DFT results

Within SevenNet-l3i5+D3(BJ) (machine-learned potential), tetragonal CaSnO2 in No. 99 (constrained to the PbSnO2 lattice) is found to have a lowest optical phonon at the zone centre (negative if imaginary) of 144.8 cm⁻¹.
tetragonal Li2MgBi in No. 123 was studied in PBE+D3(BJ), where its density of states within about 0.2 eV of the Fermi level equals 0.239 states/eV per atom and its mean Fermi velocity equals 8.394 10⁵ m/s.